Calculated properties

Task: estimate the r²SCAN+rVV10//rev-vdW-DF2 result for the reaction NH3* → NH2* + H* on Mo(321) precovered with 6.3 I per nm² (1.11 nm² cell) (remark: the same calculation in rev-vdW-DF2 missed its lab check on clean surfaces' barriers; the barrier may be too high, as the path starts above the reactants' lowest state; the layer rearranges into a higher form than its reference, and a lower one may exist).
Answer: forward barrier Ea,fwd, referenced to the adsorbed reactant 1.11 eV, reverse activation barrier from the separately adsorbed products 1.92 eV and TS energy shift, covered minus clean surface, gas-referenced 0.63 eV

Task: estimate the PBEsol on HSE06 geometries result for the yttrium–carbon complex (Y_Hf–C_O) in baddeleyite-type hafnium oxide (charge +2, spin 1/2, on the O site with 3 Hf at a mean 2.08 Å, about C1 symmetry, nucleus: O with 1 C at 1.37 Å, 1 Hf at 2.12 Å and 1 Y at 2.29 Å, 1.37 Å from the atom with the most spin).
Answer: a_iso(¹⁷O) -5.67 MHz, electron–nuclear dipolar coupling constant T for ¹⁷O (A∥ = A_iso + 2T) -20.9 MHz, oxygen-17 quadrupole coupling constant (QCC) -7.12 MHz and site spin magnetisation (Voronoi-cell integration) 0.128 electrons

Task: estimate the LDA on r²SCAN+rVV10 geometries result for a free-standing Hf0.5Zr0.5O2 slab (parent phase: polar orthorhombic Pca21, orientation: (010), cation layers: 6) (polar axis c, Hf and Zr in alternate planes, 2×1 cell, bare, doped with 2 Y for Hf and 1 O vacancy per 53 Å² cell, dopants in the outermost cation layer) (remark: the same calculation in r2SCAN+rVV10 missed its lab check; includes a rearrangement of a face with the dopants in the middle).
Answer: dopant segregation energy E_seg referenced to the film's middle layers (negative when segregation is favoured) -0.072 eV per Y

Q: What does rev-vdW-DF2 give for the band of the O-H stretch of weakly hydrogen-bonded OH bonded to Si (the higher in wavenumber of 2 such; 2 modes per cell) at the reacting site before the step O-H* + SiMe3(OEt) → O-SiMe2(OEt)* + CH4 on α-cristobalite SiO2(101) with a single-silanol density of 4.9 nm⁻² (in-plane cell area of 1.6 nm²)?
A: The mean internuclear distance r of the bonds taking part in the stretch is 0.976 angstrom.

Q: What does rev-vdW-DF2 give for the reaction PtF6* → PtF5* + F* on Pt(111) (remark: this method missed its lab check)?
A: The forward barrier Ea,fwd, referenced to the adsorbed reactant is 0.89 eV and the transition-state energy relative to the gas-phase reactant is -2.35 eV.

Q: What does GGA-PBEsol give for tetragonal (P42/nmc) HfO2 with La on 3.12% of the cation sites and P on 3.12% of the cation sites (stress-free, one quasi-random Hf30LaPO64 cell) (remark: the same calculation in r2SCAN+rVV10 missed its lab check; the tetragonal cell is distorted, and is tetragonal only on average; linear only in small fields)?
A: The tr(ε^S)/3 (static, relative) is 40.5, the smallest principal value of εr^S (static) is 23.0, the intermediate principal clamped static permittivity ε^S is 47.9 and the largest principal static relative permittivity ε^S is 50.6.

Q: What does HSE06 give for oxygen-vacancy–hydrogen complex near the interface of an amorphous HfO2 film on amorphous Al2O3 (distance from interface 1 into the amorphous Al2O3: 1.9 Å) (remark: one site in one model; not checked against measurements)?
A: The EB, positive when bound, relative to interstitial H 4.6 Å deep in amorphous Al2O3, EF = E_CBM of amorphous HfO2 is -1.31 eV.

Task: estimate the r²SCAN molecular dynamics result for the recoil ejection of Ge from the surface of initially bare Ge(100), with buckled dimers (p(2×2)), then modified (added O: 1.6 per nm²) (kick along the outward normal to the Ge atom, which has 3 Ge-Ge and 2 Ge-O bonds to the surface and lies 0.82 Å below the highest atom, 1.28 nm² cell at 0 K) (remark: not checked against measurements).
Answer: outward E_kin of GeO after escape (estimate for 5.984 eV recoil) 0.16 eV, outward E_kin of GeO after escape (estimate for 6.452 eV recoil) 0.56 eV, outward E_kin of GeO after escape (estimate for 7.777 eV recoil) 1.59 eV and outward E_kin of GeO after escape (estimate for 11.28 eV recoil) 3.73 eV

Task: estimate the PBEsol on HSE06 geometries result for interstitial H (charge -1; 0.4 Å into the amorphous SiO2 from the interface; nearest its centre are H at 0.0 Å, Si at 1.6 Å and Zr at 2.1 Å) in a stack of o-phase Hf0.5Zr0.5O2(100) on an amorphous SiO2 layer (remark: atoms' shifts narrowly missed their lab check; one small model of the interface; the alloy is an ordered stand-in).
Answer: initial-state contribution to the defect-induced O 1s binding-energy shift ΔEB of an individual atom 3.3 Å from the defect center (algebraically lower of 2 distinct shifts at that distance) -0.77 eV

Task: estimate the r²SCAN result for a Zn atom (bonded to 4 O; 3.26 Å from the defect) at interstitial H (charge -1; as H on metal; nearest metals Zn at 1.6 Å, Zn at 1.7 Å, Zn at 2.3 Å, Zn at 2.5 Å and Ga at 2.9 Å) in amorphous Ga-Zn oxide (Ga:Zn = 1:2) (remark: such values missed their lab check; a learned potential made the glass; usually not the lowest form at this charge).
Answer: ⁶⁷Zn quadrupolar coupling constant C_Q 19.4 MHz and ηQ 0.68

Task: estimate the harmonic transition-state theory on optB88-vdW//rev-vdW-DF2 result for the reaction Ir(MeCp)(chd)* → Ir(chd)* + (MeCp)* on Ir(100) (chd: 1,3-cyclohexadiene) (remark: the same calculation in rev-vdW-DF2 missed its lab check on barriers).
Answer: log10(k_rev/s⁻¹) at 300 °C, per site at unit coverages -3.4 and reactive sticking coefficient at 300 °C (log10) 0.0

Task: estimate the HSE06 on r²SCAN geometries result for an O atom (bonded to 1 In, 1 Ga and 1 Zn at 1.82 to 2.06 Å) in amorphous In-Ga-Zn oxide (In:Ga:Zn = 3:2:1) (defect-free, quenched sample 7) (remark: such values missed their lab check; a learned potential made the glass).
Answer: NQCC C_Q for ¹⁷O 3.94 MHz

Task: estimate the ωB97M-V//ωB97X-D3(BJ) result for the reactant complex of the gas-phase protolysis Pt(CH3O)(CH3)2Cp + CH3OH → Pt(CH3O)2(CH3)Cp + CH4 (spin singlet) (remark: not checked against measurements).
Answer: relative enthalpy at 298 K (vs. separated reactants) -45.0 kJ/mol

Task: estimate the HSE06 result for the vacancy–hafnium complex (v_Al–Hf_Al) in corundum (alumina) (charge -3, spin 1/2, about C1 symmetry, nucleus: Hf with 6 O at 1.91 to 2.26 Å, part of the defect and with the most spin) (remark: hardly checked against measurements for such a metal; the orbital term is left out, and may be large; the isotropic part lacks core polarization).
Answer: ¹⁷⁷Hf A-tensor eigenvalue of smallest magnitude -96.7 MHz, hafnium-177 hyperfine interaction tensor eigenvalue with the middle absolute value -100 MHz and ¹⁷⁷Hf HFC principal value Aii (greatest in magnitude) -159 MHz

Task: estimate the G0W0@ωB97X-D3(BJ)//ωB97X-D3(BJ) result for gaseous CdH2 (name: cadmium dihydride).
Answer: vertical ionization energy from occupied level 1 (counted from the HOMO, degenerate levels as one) 10.3 eV

Task: estimate the ωB97M-V/SMD//B3LYP-D4 with 12 explicit outer waters plus a DLPNO-CCSD(T) correction found without them result for the electrode half-reaction [GeCl2(OH)2(H2O)] + 2 H⁺ + 2 e⁻ = [GeCl2(H2O)] + 2 H2O in water (remark: the method's mean absolute error on like measurements is 0.08 V).
Answer: standard electrode potential vs SHE 0.01 V

Task: estimate the HSE06 ΔSCF result for an O atom (bonded to 3 Al at 1.78 to 1.83 Å; 2.5 Å from the defect's centre; 0.6 Å into the amorphous Al2O3 from the interface) at interstitial H (charge -1; 1.4 Å into the amorphous SiO2 from the interface) in a stack of a-Al2O3/a-SiO2 stack (remark: atoms' shifts narrowly missed their lab check; one small model of the interface).
Answer: defect-induced shift in the O 1s binding energy of the same atom -0.93 eV

Task: estimate the r²SCAN+rVV10 result for Pca2₁ Hf0.5Zr0.5O2 with 3.12% Zn on cation sites, compensated by vacancies on 1.56% of O sites ((001) thin film, in-plane biaxial strain +2%, one Zr16Hf15ZnO63 quasirandom supercell, homogeneous ferroelectric switching along the Pbcm path in which O²⁻ penetrates the cation planes).
Answer: mean anion displacement relative to the cations 0.741 angstrom and effective charge per anion over the polarisation reversal path -2.06 e

Task: estimate the RPBE//rev-vdW-DF2 result for the reaction Rh(acac)(CO)2(g) + 1/2 CH3OH(g) → Rh(s) + Hacac(g) + 1/2 HCHO(g) + 2 CO(g) (Hacac: acetylacetone (enol), acac: acetylacetonate) (remark: this method missed its lab check, putting depositions too far uphill).
Answer: electronic contribution to the reaction energy 1.69 eV, ΔrG at 200 °C, pi = 1 bar for every gas 0.12 eV, ΔrG at 300 °C, pi = 1 bar for every gas -0.17 eV and ΔrG at 400 °C, pi = 1 bar for every gas -0.45 eV

Task: estimate the ωB97M-V/SMD//B3LYP-D4 result for the first transition state in the aqueous oxidation of the Ge-Si bond of GeH2F-SiH3 (a cluster model of SiGe) by H2O2 (3 further explicit waters, etchant at 1 mol/L, multistep oxidation; at this point: Si-O forms and H transfer).
Answer: Wiberg bond index (WBI) for the Ge-Si bond to the departing group 0.77, charge of the central Ge in Knizia's intrinsic atomic orbital scheme 0.54 e and net atomic charge of the leaving Si from IAO population analysis 0.64 e

Q: What does PBEsol on r²SCAN geometries give for an Au atom inserted into amorphous Mo2C (largest-void insertion with ionic relaxation, mean of the per-site values) (remark: the same calculation in r2SCAN missed its lab check; a learned potential made the glass; a lower path may be missing; other atoms move most in some hops; some hops don't start from their lowest state; single hops understate the barrier to diffusion)?
A: The smallest single-jump activation barrier is 1.30 eV and the solution energy at the easiest hop's saddle against bulk Au is 3.35 eV.

Q: What does rev-vdW-DF2 give for the elementary step Hf(NH)Cl2* → HfCl2* + NH* on HfN(100) with mixed Hf/N termination?
A: The Hf-N bond length in the transition state (breaking bond) is 3.42 angstrom, the ν_imag of the transition state (magnitude, slab frozen) is 168 cm⁻¹, the q_Bader(ads) at the TS is -1.28 e and the ZPE correction to the forward barrier is -0.03 eV.

Task: estimate the PBEsol ΔSCF on r²SCAN geometries result for the tantalum–germanium complex (Ta_Zr–Ge_Zr) in monoclinic zirconia (charge +1, atom: O with 1 Ge at 1.93 Å, 1 Ta at 2.11 Å and 1 Zr at 2.22 Å, 1.9 Å from the defect) (remark: such values missed their lab check).
Answer: ΔEB(O 1s) relative to the same site in the perfect lattice 0.54 eV and O 1s BE shift referenced to the mean over O sites in the pristine host 0.32 eV

Task: estimate the r²SCAN result for substitutional C on the Si site near the interface of SiO2 on the polar faces of 4H-SiC, model 3 (1.7 Å deep in a-SiO2 on Si-face 4H-SiC (0001), interface 1, 4 O neighbours) (remark: one site in one model; one charge is only metastable; the same calculation in HSE06 missed its lab check).
Answer: ε(0/-1) − E_VBM, 4H-SiC 3.69 eV and ε(0/-2) − E_VBM, 4H-SiC 2.73 eV

Task: estimate the r²SCAN+rVV10 result for SiH2(NEt2)2 adsorbed on a free monolayer of WS2 (adsorbed without dissociation, 0.72/nm²) (remark: not checked against measurements).
Answer: binding energy to the surface (negative if bound) -0.68 eV

Q: What does rev-vdW-DF2 give for the elementary step SiHCH3* → CH3* + SiH* on CoSi2(110) with mixed Co/Si termination (remark: this method missed its lab check)?
A: The forward barrier Ea,fwd, referenced to the adsorbed reactant is 0.91 eV.

Q: What does transition-state theory on HSE06-D3(BJ)//r²SCAN+rVV10 give for the reaction O-H* + O-AlMe2* → (O)2AlMe* + CH4 (later ligand exchange; following O-H* + AlMe3 → O-AlMe2* + CH4; the grafted Al is bonded to one O and one OH of the surface) on amorphous Ta2O5 with a surface OH concentration of 4.7 per nm² (A = 1.27 nm² per surface cell) (remark: r2SCAN+rVV10 missed its lab check on barriers; one patch of a glass that a learned potential made)?
A: The lg(k/s⁻¹) at 100 °C is -0.7, the lg(k/s⁻¹) at 200 °C is 2.1, the lg(k/s⁻¹) at 300 °C is 3.8 and the lg(k/s⁻¹) at 400 °C is 5.1.

Task: estimate the HSE06-D3(BJ)//r²SCAN+rVV10 result for the reaction CH3* + H* → CH4(g) (recombinative desorption) at two bonded surface atoms (Al-CH3 and As-H) on otherwise clean AlAs(110) surface (in-plane supercell area of 1.36 nm²) (remark: not checked against measurements).
Answer: E(separated products) − E(initial state) 0.12 eV, energy change to the adsorbed products, before desorption -0.13 eV and desorption energy of the gaseous byproduct 0.25 eV

Task: estimate the RPBE result for Pd (Fm-3m) (in tension along [111], other stresses relaxed) (remark: past the first instability in r2SCAN).
Answer: tensile stress (true) at 10% extension 12.4 GPa, tensile stress (true) at 12.5% extension 14.5 GPa, tensile stress (true) at 15% extension 16.2 GPa, tensile stress (true) at 17.5% extension 17.4 GPa, tensile stress (true) at 20% extension 18.2 GPa and tensile stress (true) at 22.5% extension 18.7 GPa

Q: What does r²SCAN with half a core hole give for an O atom (of a hydroxyl; neighbours In at 2.10 Å (which has 5 O), In at 2.20 Å (6 O); H at 1.008 Å; 1.01 Å from the defect) at interstitial H (charge +1; as a hydroxyl; nearest metals Zn at 2.5 Å, In at 2.6 Å, In at 2.7 Å, Zn at 2.9 Å and In at 3.1 Å) in a-InGaZnO (In:Ga:Zn = 2:1:2) (smeared by 1 eV, energy axis anchored to the peak position measured for ZnO) (remark: such values missed their lab check; a learned potential made the glass)?
A: The O K-edge onset energy (σ = 0.25 Mb) is 532.49 eV, the center of mass of the O K-edge XAS spectrum between 528 and 548 eV is 539.88 eV, the energy of the 1st of 4 peaks in the oxygen K-edge X-ray absorption spectrum is 533.7 eV, the energy of the 2nd of 4 peaks in the O K-edge XANES is 538.1 eV, the O K-edge photoabsorption peak location (no. 3 of 4) is 540.5 eV and the location of the 4th of 4 maxima in the O K-edge absorption cross-section is 543.7 eV.

Task: estimate the HSE06 on r²SCAN geometries result for a Ga atom (neighbours O at 1.81, 1.83, 1.89 and 1.92 Å; nearest metal Ga at 2.72 Å; 3.09 Å from the defect) at interstitial H (charge +1; as a hydroxyl; nearest metals Zn at 2.3 Å, Ga at 2.4 Å, Zn at 2.8 Å, Ga at 3.0 Å and Ga at 3.1 Å) in amorphous gallium zinc oxide with an atomic Ga:Zn ratio of 2:1 (remark: such values missed their lab check; a learned potential made the glass).
Answer: NQCC C_Q for Ga-71 -25.2 MHz and ηQ 0.65

Task: estimate the HSE06 result for a Ga dangling bond back-bonded to three N atoms near the interface of SiO2 on the polar faces of GaN (0.7 Å into the GaN from interface 1, the Ga face, (0001), of GaN against SiO2, total charge 0, reaction: among the atoms of Ga-F + H2O, a step that breaks Ga-O, Ga-F and O-H and forms Ga-O, Ga-O and F-H) (remark: one path at one site in one model; an end point may not be fully relaxed; may include a change elsewhere in the stack; not checked against measurements).
Answer: reaction energy (negative = exothermic) 1.39 eV